First-principles data

- Y3Pd2Au3 (P-62m): r2SCAN (remark: metallic, and in good metals electrons carry most of the heat) ratio of bulk modulus to shear modulus 2.94, longitudinal speed of sound 3.71 km s⁻¹, transverse sound velocity 1.80 km s⁻¹, mean sound speed 2.02 km s⁻¹, Debye temperature TD 217 K, amorphous limit of the lattice thermal conductivity 0.53 W/(m·K)
- AgF (Pmmn): r2SCAN density of states at the Fermi energy 0.067 per eV per atom
- Ta2Se9 (P-1): r²SCAN+rVV10 DOS effective mass md* of the conduction band 3.0 m_0, effective density of states in the conduction band at room temperature 1.3e+20 cm⁻³, energy distance from the lowest conduction band to the next 0.00 eV, hole effective mass mh* 2.8 m_0, m*_DOS,h 3.4 m_0, effective DOS Nv (T = 300 K) 1.6e+20 cm⁻³
- La2Rh2Sn3 (C2/m): r2SCAN occupation n_5s per Sn atom 1.3, tin 5s band centre (filled states only, Fermi level at zero) -7.72 eV, occupation n_5p per Sn atom 2.6, tin 5p band centre (filled states only, Fermi level at zero) -2.98 eV
- K3Li2GaF9 (P-3m1): r2SCAN calculated total gap width in the non-metallic spin channel 8.05 eV
- K3Ag2MnCl9 (P-3m1): r²SCAN+U+rVV10 maximum local spin magnetic moment μ_spin within a sphere 4.16 μ_B
- TaV4W5 (P4/mmm): r2SCAN ratio of absorption cross-section to particle volume for a small sphere suspended in water at wavelengths of 400 to 700 nm 11 μm²/μm³, ratio of absorption cross-section to particle volume for a small sphere suspended in water at wavelengths of 700 to 1350 nm 4.7 μm²/μm³
- Sr2Co12P7 (P-6): r2SCAN occupation n_3d per Co atom 8.0, cobalt 3d band centre (filled states only, Fermi level at zero) -2.17 eV, occupation n_3p per P atom 3.9, phosphorus 3p band centre (filled states only, Fermi level at zero) -5.09 eV
- CaRh2P2 (I4/mmm): r2SCAN average Ca Bader charge 1.39 e, average Rh Bader charge -0.29 e, average P Bader charge -0.41 e
- Ac2TiN3H (Immm): r2SCAN EFG Vzz (Ac) 7.32 ×10²¹ V/m², asymmetry parameter of the electric field gradient at Ac 0.74, EFG Vzz (Ti) 12.9 ×10²¹ V/m², asymmetry parameter of the electric field gradient at Ti 0.02, modulus of the titanium nuclear quadrupole coupling e²Qq/h 76.7 MHz, highest-frequency Ti NQR line 16.4 MHz
- TaNb2Fe (I4/mmm): r2SCAN (ρλ)_max (worst transport axis) 18.1 ×10⁻¹⁶ Ω m²
- Ba2Mg2CuP3 (P63/mmc): r2SCAN electron effective mass in the ab plane 0.59 m_0, electron m* (∥ c) 16 m_0
- RbLiO (Pnma): r2SCAN E(VB) − E(VB−1) 0.00 eV
- HfTeS (P3m1): HSE06 calculated band gap 0.33 eV
- Cu3AuF8 (P-1): r2SCAN atomic volume 13.4 Å³/atom
- RhCu5Au4 (P4/mmm): r2SCAN density of states at the Fermi energy 0.46 per eV per atom